DFT results

[r2SCAN meta-GGA] La3Ag8Al3 [C2/m]: Bader volume averaged over La sites = 22.8 Å^3, Bader volume averaged over Ag sites = 23.7 Å^3, Bader volume averaged over Al sites = 14.4 Å^3